Calculated properties

According to DD-r2SCAN, a vacancy on the P sublattice in cubic gallium(III) phosphide (M_tot = 0 μ_B at q = +1, M_tot = 1 μ_B at q = 0) (remark: one charge is never the lowest (negative U); such values missed their lab check) has a reorganisation energy λ for q = +1, starting at the q = 0 equilibrium geometry of 0.46 eV, a dimensionless Huang–Rhys coupling constant S for the defect relaxing in charge state +1 from its charge 0 geometry of 35, an effective vibrational energy ħΩ of the charge +1 state along the +1/0 configuration coordinate of 13 meV, a reorganisation energy λ for q = 0, starting at the q = +1 equilibrium geometry of 0.35 eV, a dimensionless Huang–Rhys coupling constant S for the defect relaxing in charge state 0 from its charge +1 geometry of 29 and an effective vibrational energy ħΩ of the charge 0 state along the +1/0 configuration coordinate of 11 meV.
At the r2SCAN ΔSCF level, an In atom (neighbours O at 2.07, 2.13, 2.15, 2.17 and 2.17 Å; nearest metal Ga at 3.08 Å; 3.81 Å from the defect) at interstitial H (charge +1; as a hydroxyl; nearest metals Zn at 2.6 Å, In at 2.6 Å, In at 2.7 Å, Zn at 2.9 Å and Ga at 3.2 Å) in melt-quenched amorphous InGaZnO4 (quench rate 270 K/ps) (remark: not checked against measurements; a learned potential made the glass; includes a lasting rearrangement of the glass; without the cell's charged background, about 0.2 eV higher per unit of positive charge) shows an In 3d core-level binding energy shift relative to the In average in the defect-free film of 0.36 eV.
According to PBEsol on r2SCAN geometries, a Pd atom occupying an Al lattice site in AlOs [Pm-3m, cubic] (remark: not checked against measurements) has a dissolution energy of Pd with elemental bulk Pd and Al as reference states of 1.96 eV.
At the PBEsol level, the band of the antisymmetric Ru-O stretch of O bonded to three Cu and Ru (mixed with the symmetric Cu-O stretch of O bonded to three Cu; antisymmetric Cu-O stretch of O bonded to three Cu and Ru; one mode per cell) at the reacting site after the step RuO4 → RuO3* + O* on bare Cu(111) (0.9 nm² cell) (remark: the product may have lower forms) shows a mean internuclear distance r of the bonds taking part in the stretch of 1.879 Å.
At the r2SCAN+rVV10 level, antipolar orthorhombic (Pbca) HfO2 with Sc on 3.12% of the cation sites and H on 1.56% of the anion sites (stress-free, one quasi-random Hf31ScO63H cell) shows a V per cation of 32.85 Å^3.
According to HSE06-D3(BJ)//r2SCAN+rVV10 with a CCSD(T) cluster correction, the reaction O-GeH3* + NH3 → O-GeH2(NH2)* + H2 (co-reactant's ligand exchange; following O-H* + Ge2H6 → O-GeH3* + GeH4; the grafted Ge is bonded to one O of the surface; GeH3 = germyl) on α-cristobalite SiO2(101) with a single-silanol density of 4.9 nm⁻² (in-plane supercell area of 1.63 nm²) (remark: r2SCAN+rVV10 missed its lab check on barriers) has an activation energy E_a measured from the adsorbed state of 1.98 eV, a barrier height measured from the separated reactants of 1.35 eV and an activation barrier for the reverse reaction, starting from the adsorbed products of 1.73 eV.
At the HSE06 level, B on Mg's site next to Na on Mg's site in MgO [Fm-3m] (in its lowest form at each charge) (remark: the supercell may bias an open shell's anisotropy; a charge isn't stable at this strain; not checked against measurements) shows a charge transition level ε(0/-1) relative to the VBM at +2% biaxial strain in the (001) plane, most favorable defect orientation of 6.297 eV.
According to PBEsol, chromium atoms randomly occupying tungsten lattice sites in wolfram (W) [Im-3m, cubic] (25.0 defects per 100 lattice sites) has a smallest nearest-neighbour separation between chromium atoms of 2.51 Å, a minimum Cr–W nearest-neighbor distance of 2.54 Å and a smallest nearest-neighbour separation between tungsten atoms of 2.59 Å.
According to PBEsol on HSE06 geometries, a C atom occupying a Si lattice site adjacent to a Ti atom occupying a Si lattice site in β-trisilicon tetranitride (charge -1, spin 1/2, about Cs symmetry, nucleus: Si with 4 N at 1.71 to 1.73 Å, 3.15 Å from the atom with the most spin) has a net unpaired spin inside the atomic Voronoi polyhedron of 0.013 electrons.
At the RPBE//rev-vdW-DF2 level, Al(CH3)2Cl2(a) → Al(CH3)Cl2(a) + CH3(a), RuAl(110), Al/Ru termination (remark: a bond is so stretched that an adsorbate may be little more than its pieces; further bonds break past the saddle) shows a forward barrier E_a,fwd, referenced to the adsorbed reactant of 0.04 eV.
At the rev-vdW-DF2 level, the reaction SiF3CH3* → SiF2CH3* + F* on Si-terminated HfSi(210) (axes b < c < a) (remark: this method missed its lab check; DFT didn't follow the whole path) shows a forward barrier E_a,fwd, referenced to the adsorbed reactant of 0.41 eV and a TS energy vs. gas-phase reactant of -0.16 eV.
At the optB88-vdW//rev-vdW-DF2 level, the reaction CH3CHC* → CH2CHC* + H* on Al-terminated Ni2Al3(10-11) (remark: not checked against measurements) shows an energy of reaction with all species adsorbed separately of 0.00 eV.
According to HSE06, a Ca atom occupying a Sn lattice site in tetragonal rutile stannic oxide (M_tot = 3 μ_B at q = +1, M_tot = 2 μ_B at q = 0) (remark: the spin is unsure; such energies were too low in their lab check) has a vertical luminescence energy for conduction-band electron capture, initial defect charge +1 of 1.39 eV and a vertical photoionization energy for hole emission from charge state +1 of 1.47 eV.
At the DD-RSH-CAM level, a B atom occupying a Si lattice site in zircon (ZrSiO4) (remark: this method missed its lab check on levels) shows an emission FWHM at 300 K for electron capture in charge state 0 of 0.88 eV.
According to PBEsol on HSE06 geometries, Be on B's site next to Be on B's site in h-BN [P63/mmc] (at the measured lattice, charge +1, spin 3/2, about C1 symmetry, nucleus: N with 2 B at 1.46 Å and 1 Be at 1.67 Å, 2.55 Å from the atom with the most spin) has an isotropic part of the nitrogen-14 hyperfine tensor of 6.27 MHz, a ¹⁴N anisotropic hyperfine constant b (A∥ = a + 2b) of 6.51 MHz, a quadrupolar coupling constant C_Q for nitrogen-14 of 2.57 MHz and a net unpaired spin inside the atomic Voronoi polyhedron of 0.410 electrons.
According to r2SCAN, Ta diffusing along the (11-22)[1-100] STGB of hcp Ru (remark: this method missed its lab check) has a sum of migration energy along [1-100] and any defect formation energy of 4.25 eV, a sum of migration energy along [11-2-3] and any defect formation energy of 3.71 eV, an activation energy in the easiest direction minus the bulk value of -1.39 eV and an effective boundary activation energy with segregation, Q_gb + E_seg, minus the bulk activation energy (lowest-Q direction) of -1.73 eV.